Calculated properties

Si_2O≡Si dangling bond near the Si(001)/HfSiO4 interface, depth 0.6 Å in the Si, lower (001) face against HfSiO4, interface 2 by HSE06 hybrid DFT (remark: one site in one model) -> net magnetic moment (spin only) in charge state -1 0.00 μB, shortest bond distance from the Si atom, to a neighbouring O, charge state -1 1.706 angstrom, intrinsic atomic orbital charge, Si atom, q = -1 0.17 e
c-BN, Mo_B center, chemical potentials referenced to the elemental phases by HSE06 hybrid DFT (remark: a hybrid suits this metal reservoir poorly; not checked against measurements) -> E_form (E_F at midgap) 10.35 eV, q minimizing the formation energy E_f(q) at E_F = E_g/2 above the VBM 1 e, formation energy at the VBM for charge state +2 6.93 eV, formation energy at the VBM for charge state +1 7.46 eV, formation energy at the VBM for charge state 0 11.17 eV, formation energy at the VBM for charge state -1 16.50 eV
Ru(0001)-(2×2) with 0.25 ML of O in hcp sites, surface O atom (bonded to 3 Ru, and to B of the adsorbate; 0.1 Å above the adsorbate-free surface's top heavy atom) beside intact adsorbed BF3, coverage 0.99 × 10¹⁴ cm⁻² by RPBE ΔSCF on r2SCAN+rVV10 geometries (remark: its lab check passed, but had no case like this) -> O 1s BE (vs. E_F, one-point calibration to experiment) 530.80 eV
tetragonal CoPdP in P4/nmm, no. 129, r2SCAN-optimized geometry by r2SCAN meta-GGA -> v_F (Fermi-surface average) 4.22 ×10⁵ m/s
surface reaction CH3CH(CH)NC(CH3)NCH(CH3)CH3_ads → CH3CH(CH)NC(CH3)NCH(CH2)CH3_ads + H_ads on single-crystal Co(0001) by rev-vdW-DF2 -> length of the breaking C-H bond in the transition state 1.57 angstrom, imaginary frequency of the transition state (magnitude, rigid slab) 956 cm^-1, q_ads(TS), net Bader charge -1.07 e, ΔZPE‡ (forward) -0.17 eV
H abstraction from adsorbed cyclo[CH2CH2CH2CHCH] giving adsorbed cyclo[CH2CH2CHCHCH] and adsorbed H on Ni-terminated δ-Ni2Si(100) (b < a < c setting) by harmonic transition-state theory on rev-vdW-DF2 (remark: this method missed its lab check on barriers) -> log₁₀ of the forward rate constant k_f (s⁻¹) at 200 °C 5.2, log₁₀ of the forward rate constant k_f (s⁻¹) at 300 °C 6.6, log₁₀ of the forward rate constant k_f (s⁻¹) at 400 °C 7.6, log10 of the reverse reaction rate per site in s⁻¹ at unit coverages and 300 °C 8.7, log10 of the fraction of gas-phase collisions with the surface that lead to reaction at 300 °C 0.0
gas-phase dissociation Ni(CO)3(SMe2) → Ni(CO)2(SMe2) + CO by ωB97M-V//ωB97X-D3(BJ) (remark: not checked against measurements) -> 0 K bond dissociation energy 0.95 eV
reaction W(N(CH3)2)* + H* → W* + HN(CH3)2* on W(110) by RPBE//rev-vdW-DF2 (remark: the saddle is only one stage's, and another may be higher; DFT didn't follow the whole path) -> activation barrier with respect to the separately adsorbed reactants 0.99 eV
reaction N2H4* → 2 NH2* on Ir(111) precovered with 1.9 (MeCp) per nm², slab cell with a surface area of 1.61 nm² by rev-vdW-DF2 (remark: not checked against measurements) -> reaction energy at infinite separation of the adsorbed species -1.05 eV
Rh(111) with a quarter monolayer of N by GGA-PBEsol (remark: the added element's arrangement is assumed) -> d-band center of surface-layer Rh relative to the Fermi level -1.96 eV
gas-phase dissociative electron attachment e⁻ + SiH3(OtBu) → SiH2(OtBu)⁻ + H by ωB97M-V//ωB97X-D3(BJ) (remark: not checked against measurements) -> thermodynamic threshold (T = 0 K) 2.62 eV
gaseous BN⁻, doublet, anion of: boron mononitride by ωB97X-D3(BJ) -> ZPE correction 0.109 eV, harmonic wave number ν̃_harm 1763 cm^-1